Calculated properties

* baddeleyite (ZrO$_{2}$), Au at the Zr position (Au$_\text{Zr}$), charge -3, atom: Zr with 7 O at 1.97 to 2.39 Å and 1 Au at 2.84 Å, 2.8 Å from the defect: r²SCAN QTAIM atomic charge of Zr in the ground state 2.61 e, Δq$_{Bader}$(Zr) relative to the pristine bulk -0.05 e
* 4H-SiC in P63mc, P on C's site next to Sc on Si's site, 4H polytype, charge +1, spin 1/2, on the quasi-cubic site of C and the quasi-cubic site of Si, about Cs symmetry, nucleus: C with 3 Si at 1.83 to 1.85 Å and 1 Sc at 2.07 Å, 3.68 Å from the atom with the most spin, mean of 2 alike: r2SCAN on HSE06 geometries ∫(ρ↑ − ρ↓) dV over the atom's Voronoi cell 0.024 electrons
* cubic Y$_{2}$O$_{3}$, Al at the Y position (Al$_\text{Y}$), charge +1, spin 1/2, on the Y site with 6 O at a mean 2.28 Å, about C1 symmetry, nucleus: O with 4 Y at 2.23 to 2.36 Å, 2.76 Å from the atom with the most spin: HSE06 ¹⁷O HFC principal value A$_{ii}$ (lowest in magnitude) -1.93 MHz, ¹⁷O principal hyperfine coupling constant (middle by magnitude) -2.12 MHz, ¹⁷O A-tensor eigenvalue of largest magnitude -36.0 MHz, core-polarization contribution to the ¹⁷O isotropic hyperfine coupling constant 9.56 MHz
* amorphous phase of In-Ga-Zn-O with 1:2:1 cation stoichiometry, H atom (of a hydroxyl; nearest O at 0.980 and 2.12 Å; its O has Ga at 1.89 Å (which has 4 O), Ga at 1.99 Å (5 O)) at interstitial H (charge -1; as a hydroxyl; nearest metals Ga at 2.4 Å, Ga at 2.4 Å, In at 2.8 Å, Ga at 2.9 Å and Ga at 3.0 Å): HSE06 on r2SCAN geometries (remark: such values missed their lab check, which had only other elements; a learned potential made the glass; it may ionize in a larger cell; metals trap two of the electrons, and in HSE06 such forms are almost never as stable as charge +1; includes a lasting rearrangement of the glass) C_Q(²H) 0.251 MHz, electric-field-gradient (EFG) asymmetry η 0.14
* clean RuO$_{2}$(110), ordered monolayer of the carboxylic acid C13H26O2 (R-COOH → RCOO* + H*, R = dodecyl, H* on a surface anion), Γ = 5.1 molecules nm⁻², 2/cell: BEEF-vdW on rev-vdW-DF2 geometries (remark: not checked against measurements; r2SCAN+rVV10's magnetism here may be an artefact) substrate work function before coating 5.78 eV
* gaseous CoF(CO), name: carbonylfluorocobalt: G0W0@ωB97X-D3(BJ)//ωB97X-D3(BJ) (remark: not checked against measurements) electron binding energy of occupied level 7, numbered downward from the highest with degenerate levels taken together 12.9 eV, electron binding energy of occupied level 8, numbered downward from the highest with degenerate levels taken together 13.3 eV, electron binding energy of occupied level 9, numbered downward from the highest with degenerate levels taken together 13.5 eV, electron binding energy of occupied level 10, numbered downward from the highest with degenerate levels taken together 16.8 eV, electron binding energy of occupied level 11, numbered downward from the highest with degenerate levels taken together 16.9 eV, electron binding energy of occupied level 12, numbered downward from the highest with degenerate levels taken together 17.0 eV
* In vacancy near the interface of In$_{0.5}$Ga$_{0.5}$As strained in-plane to the InP(001) lattice, 6.7 Å deep in InP, measured from interface 1, 4-fold coordinated by P: HSE06 (remark: one site in one model; this method missed its lab check) P$\bar{3}$1 A$_{iso}$ for the atom with the most unpaired spin in the -2 charge state 293.9 MHz
* Ge, N-vacancy complex (N$_\text{Ge}$–V$_\text{Ge}$), most stable geometry for each charge state: DD-r2SCAN algebraically smallest eigenvalue of P$_{ij}$, the elastic dipole tensor, in the 0 charge state (positive if the crystal expands) -28.3 eV, intermediate eigenvalue of the elastic dipole tensor in charge state 0 (positive for lattice expansion) -17.8 eV, largest principal value of the elastic dipole tensor in charge state 0 (positive for lattice expansion) 0.5 eV